Simulation summary

LAK on r2SCAN geometries gives an O atom (of a hydroxyl; neighbours Ga at 1.87 Å (which has 4 O), Ga at 1.91 Å (4 O); H at 1.009 Å; 1.01 Å from the defect) at interstitial H (charge +1; as a hydroxyl; nearest metals Ga at 2.4 Å, Ga at 2.5 Å, Ga at 2.5 Å, Zn at 3.0 Å and Ga at 3.1 Å) in amorphous oxide of Ga and Zn in the atomic ratio 5:1 (remark: such values missed their lab check; a learned potential made the glass; the sign means little, as η is near 1) a ¹⁷O quadrupole coupling C_Q (eQV_zz/h) of 4.95 MHz and a quadrupolar asymmetry of 0.91.
HSE06 on r2SCAN geometries gives an O atom (neighbours Ga at 1.90 Å (which has 4 O), Ga at 1.91 Å (4 O), Zn at 1.95 Å (4 O), Zn at 2.27 Å (4 O); 1.59 Å from the defect) at an O vacancy (charge +2; the missing O was bonded to 1 In, 1 Ga and 2 Zn; nearest metals Zn at 2.1 Å, Zn at 2.3 Å, Ga at 2.3 Å, In at 2.6 Å and Ga at 2.9 Å) in amorphous 1:1:4 indium-gallium-zinc oxide (remark: such values missed their lab check; a learned potential made the glass) a ¹⁷O quadrupole coupling C_Q (eQV_zz/h) of -2.66 MHz and a quadrupolar asymmetry of 0.78.
LAK on r2SCAN geometries gives an O atom (bonded to 2 In and 1 Ga; 2.95 Å from the defect) at an O vacancy holding one H (charge +1; as H on metal; the missing O was bonded to 2 In, 1 Ga and 1 Zn; nearest metals Ga at 1.7 Å, In at 2.2 Å, In at 2.3 Å, Zn at 2.7 Å and Ga at 3.2 Å) in amorphous 3:1:1 indium-gallium-zinc oxide (remark: such values missed their lab check; a learned potential made the glass; includes a lasting rearrangement of the glass) a ¹⁷O quadrupole coupling C_Q (eQV_zz/h) of 4.65 MHz.
HSE06 on r2SCAN geometries predicts that an O atom (bonded to 2 In and 2 Zn; 2.78 Å from the defect) at an O vacancy holding one H (charge -1; as H on metal; the missing O was bonded to 1 In and 3 Zn; nearest metals Zn at 1.3 Å, In at 2.0 Å, Zn at 2.1 Å, Zn at 2.3 Å and Zn at 3.1 Å) in amorphous oxide of In and Zn in the atomic ratio 1:3 (remark: such values missed their lab check; a learned potential made the glass; it may ionize in a larger cell; metals trap two of the electrons, and in HSE06 such forms are almost never as stable as charge +1) has a ¹⁷O quadrupole coupling C_Q (eQV_zz/h) of 1.63 MHz.
HSE06 on r2SCAN geometries gives an O atom (neighbours Ga at 1.92 Å (which has 5 O), Ga at 1.94 Å (3 O), Zn at 2.02 Å (4 O), Zn at 2.08 Å (5 O); 2.94 Å from the defect) at an O vacancy holding two H (charge 0; as two H on metals; the missing O was bonded to 2 Ga and 2 Zn; nearest metals Ga at 2.2 Å, Ga at 2.4 Å, Zn at 2.5 Å, Zn at 2.6 Å and Ga at 3.6 Å) in amorphous oxide of Ga and Zn in the atomic ratio 2:1 (remark: such values missed their lab check; a learned potential made the glass) a ¹⁷O quadrupole coupling C_Q (eQV_zz/h) of -2.92 MHz and a quadrupolar asymmetry of 0.28.
HSE06 on r2SCAN geometries gives an O atom (bonded to 3 In and 1 Zn at 2.02 to 2.19 Å) in amorphous oxide of In and Zn in the atomic ratio 2:1 (non-defective cell, melt-quench realization 6) (remark: such values missed their lab check; a learned potential made the glass; the sign means little, as η is near 1) a ¹⁷O quadrupole coupling C_Q (eQV_zz/h) of -1.78 MHz.
HSE06 on r2SCAN geometries gives an O atom (bonded to 1 In and 2 Ga; 2.82 Å from the defect) at an O vacancy holding one H (charge +1; as H on metal; the missing O was bonded to 2 In and 1 Ga; nearest metals Ga at 1.9 Å, In at 2.3 Å, In at 2.6 Å, In at 3.2 Å and In at 3.4 Å) in amorphous In-Ga oxide (In:Ga = 2:1) (remark: such values missed their lab check; a learned potential made the glass) a ¹⁷O quadrupole coupling C_Q (eQV_zz/h) of 4.43 MHz.
LAK on r2SCAN geometries predicts that an O atom (neighbours Zn at 2.05 Å (which has 4 O), In at 2.10 Å (4 O), In at 2.15 Å (6 O), In at 2.17 Å (4 O); 2.68 Å from the defect) at an O vacancy with one H 2.2 Å away (charge -1; as H on metal; the missing O was bonded to 3 In and 1 Ga; the metals nearest to the vacant site are Ga at 1.6 Å, In at 2.2 Å, In at 2.5 Å, In at 2.5 Å and Ga at 3.4 Å) in amorphous 2:1:2 indium-gallium-zinc oxide (remark: such values missed their lab check; a learned potential made the glass; it may ionize in a larger cell; metals trap two of the electrons, and in HSE06 such forms are almost never as stable as charge +1) has a ¹⁷O quadrupole coupling C_Q (eQV_zz/h) of -1.58 MHz and a quadrupolar asymmetry of 0.18.
HSE06 on r2SCAN geometries gives an O atom (bonded to 2 In and 2 Ga; 2.65 Å from the defect) at an O vacancy (charge 0; the missing O was bonded to 3 In and 1 Ga; nearest metals Ga at 1.5 Å, In at 2.0 Å, In at 2.4 Å, In at 2.5 Å and Ga at 3.5 Å) in amorphous oxide of In and Ga in the atomic ratio 1:1 (remark: such values missed their lab check; a learned potential made the glass) a ¹⁷O quadrupole coupling C_Q (eQV_zz/h) of 4.51 MHz.
r²SCAN gives an O atom (bonded to 1 In and 3 Zn; to 1 In and 2 Zn without the defect; 2.55 Å from the defect) at an O vacancy holding one H (charge -1; as H on metal; the missing O was bonded to 1 In, 1 Ga and 2 Zn; nearest metals Zn at 1.5 Å, Ga at 1.7 Å, Zn at 2.0 Å, In at 2.6 Å and Ga at 3.5 Å) in amorphous 1:3:6 indium-gallium-zinc oxide (remark: such values missed their lab check; a learned potential made the glass; metals trap two of the electrons, and in HSE06 such forms are almost never as stable as charge +1) a ¹⁷O quadrupole coupling C_Q (eQV_zz/h) of 4.51 MHz and a quadrupolar asymmetry of 0.26.
r²SCAN gives an O atom (bonded to 4 Zn; 3.48 Å from the defect) at interstitial H (charge +1; as a hydroxyl; nearest metals Zn at 2.5 Å, Zn at 2.5 Å, Zn at 2.6 Å, Zn at 2.8 Å and Zn at 2.9 Å) in amorphous oxide of Ga and Zn in the atomic ratio 1:5 (remark: such values missed their lab check; a learned potential made the glass; includes a lasting rearrangement of the glass) a ¹⁷O quadrupole coupling C_Q (eQV_zz/h) of 2.19 MHz and a quadrupolar asymmetry of 0.42.
r²SCAN gives an O atom (bonded to 1 Ga and 3 Zn; 3.48 Å from the defect) at an O vacancy holding one H (charge +1; as H on metal; the missing O was bonded to 2 Ga and 1 Zn; nearest metals Ga at 1.8 Å, Zn at 2.0 Å, Ga at 2.8 Å, Zn at 3.3 Å and Ga at 3.5 Å) in amorphous 1:3:2 indium-gallium-zinc oxide (remark: such values missed their lab check; a learned potential made the glass; includes a lasting rearrangement of the glass) a ¹⁷O quadrupole coupling C_Q (eQV_zz/h) of 4.34 MHz and a quadrupolar asymmetry of 0.41.
HSE06 on r2SCAN geometries predicts that an O atom (bonded to 2 Ga and 1 Zn; 3.83 Å from the defect) at interstitial H (charge -1; as H on metal; nearest metals Zn at 1.6 Å, Zn at 1.8 Å, Ga at 3.1 Å, Ga at 3.1 Å and Zn at 3.3 Å) in amorphous oxide of Ga and Zn in the atomic ratio 1:1 (remark: such values missed their lab check; a learned potential made the glass; usually not the lowest form at this charge) has a ¹⁷O quadrupole coupling C_Q (eQV_zz/h) of 5.50 MHz.
r²SCAN predicts that an O atom (bonded to 2 In and 2 Zn at 1.95 to 2.37 Å) in amorphous 1:2:1 indium-gallium-zinc oxide (non-defective cell, melt-quench realization 8) (remark: such values missed their lab check; a learned potential made the glass) has a ¹⁷O quadrupole coupling C_Q (eQV_zz/h) of 4.11 MHz and a quadrupolar asymmetry of 0.42.
LAK on r2SCAN geometries gives an O atom (bonded to 1 In, 1 Ga and 1 Zn; 3.82 Å from the defect) at an O vacancy holding one H (charge -1; as H on metal; the missing O was bonded to 3 In and 1 Zn; nearest metals In at 2.1 Å, In at 2.1 Å, In at 2.4 Å, Zn at 2.4 Å and Zn at 3.0 Å) in amorphous InGaZnO$_{4}$ (remark: such values missed their lab check; a learned potential made the glass; it may ionize in a larger cell; metals trap two of the electrons, and in HSE06 such forms are almost never as stable as charge +1) a ¹⁷O quadrupole coupling C_Q (eQV_zz/h) of -3.50 MHz.
HSE06 on r2SCAN geometries predicts that an O atom (bonded to 1 In, 1 Ga and 1 Zn; 3.22 Å from the defect) at an O vacancy (charge +2; the missing O was bonded to 1 Ga and 3 Zn; nearest metals Zn at 2.2 Å, Zn at 2.3 Å, Zn at 2.3 Å, Ga at 2.7 Å and Zn at 3.2 Å) in amorphous In-Ga-Zn oxide (In:Ga:Zn = 1:1:2) (remark: such values missed their lab check; a learned potential made the glass) has a ¹⁷O quadrupole coupling C_Q (eQV_zz/h) of 3.73 MHz.
LAK on r2SCAN geometries gives an O atom (bonded to 3 In and 1 Zn; 3.05 Å from the defect) at an O vacancy with one H 4.1 Å away (charge -1; as H on metal; the missing O was bonded to 3 In and 1 Ga; the metals nearest to the vacant site are In at 1.6 Å, In at 1.7 Å, In at 2.5 Å, In at 3.3 Å and In at 3.4 Å) in amorphous 4:1:1 indium-gallium-zinc oxide (remark: such values missed their lab check; a learned potential made the glass; it may ionize in a larger cell; metals trap two of the electrons, and in HSE06 such forms are almost never as stable as charge +1) a ¹⁷O quadrupole coupling C_Q (eQV_zz/h) of -2.20 MHz.
HSE06 on r2SCAN geometries gives an O atom (bonded to 1 In and 3 Ga at 1.88 to 2.45 Å) in amorphous 1:4:1 indium-gallium-zinc oxide (non-defective cell, melt-quench realization 7) (remark: such values missed their lab check; a learned potential made the glass) a ¹⁷O quadrupole coupling C_Q (eQV_zz/h) of -3.39 MHz.
LAK on r2SCAN geometries predicts that an O atom (bonded to 2 In and 2 Ga; to 2 In and 1 Ga without the defect; 2.57 Å from the defect) at an O vacancy (charge 0; the missing O was bonded to 1 In and 3 Ga; nearest metals Ga at 1.6 Å, Ga at 1.7 Å, Ga at 2.3 Å, In at 2.7 Å and Ga at 3.2 Å) in amorphous oxide of In and Ga in the atomic ratio 1:2 (remark: such values missed their lab check; a learned potential made the glass) has a ¹⁷O quadrupole coupling C_Q (eQV_zz/h) of -2.82 MHz.
LAK on r2SCAN geometries gives an O atom (bonded to 3 In; to 4 In without the defect; 3.58 Å from the defect) at interstitial H (charge -1; as a hydroxyl; nearest metals In at 2.3 Å, In at 2.7 Å, In at 2.7 Å, In at 2.8 Å and In at 3.1 Å) in amorphous In$_{2}$O$_{3}$ (remark: such values missed their lab check; a learned potential made the glass; it may ionize in a larger cell; metals trap two of the electrons, and in HSE06 such forms are almost never as stable as charge +1; includes a lasting rearrangement of the glass; the sign means little, as η is near 1) a ¹⁷O quadrupole coupling C_Q (eQV_zz/h) of 4.02 MHz.
LAK on r2SCAN geometries predicts that an O atom (bonded to 3 In and 1 Zn; 3.95 Å from the defect) at interstitial H (charge +1; as a hydroxyl; nearest metals Zn at 2.6 Å, Ga at 2.8 Å, In at 2.8 Å, In at 2.8 Å and Ga at 2.9 Å) in amorphous 2:1:3 indium-gallium-zinc oxide (remark: such values missed their lab check; a learned potential made the glass; includes a lasting rearrangement of the glass) has a ¹⁷O quadrupole coupling C_Q (eQV_zz/h) of 2.73 MHz.
LAK on r2SCAN geometries gives an O atom (bonded to 2 In and 1 Ga; 2.64 Å from the defect) at interstitial H (charge -1; as H on metal; nearest metals Ga at 1.6 Å, In at 2.9 Å, In at 3.1 Å, Zn at 3.2 Å and In at 3.3 Å) in amorphous 10:1:1 indium-gallium-zinc oxide (remark: such values missed their lab check; a learned potential made the glass; the structure isn't a minimum in HSE06; usually not the lowest form at this charge) a ¹⁷O quadrupole coupling C_Q (eQV_zz/h) of 2.88 MHz.
LAK on r2SCAN geometries predicts that an O atom (bonded to 2 In and 2 Zn; 4.00 Å from the defect) at interstitial H (charge -1; as a hydroxyl; nearest metals Zn at 2.4 Å, Zn at 2.4 Å, In at 2.6 Å, In at 2.7 Å and Ga at 3.1 Å) in amorphous 5:1:6 indium-gallium-zinc oxide (remark: such values missed their lab check; a learned potential made the glass; it may ionize in a larger cell; metals trap two of the electrons, and in HSE06 such forms are almost never as stable as charge +1) has a ¹⁷O quadrupole coupling C_Q (eQV_zz/h) of -2.64 MHz.
HSE06 on r2SCAN geometries gives an O atom (bonded to 3 In and 1 Ga at 1.97 to 2.26 Å) in amorphous oxide of In and Ga in the atomic ratio 3:1 (non-defective cell, melt-quench realization 5) (remark: such values missed their lab check; a learned potential made the glass) a ¹⁷O quadrupole coupling C_Q (eQV_zz/h) of 1.91 MHz.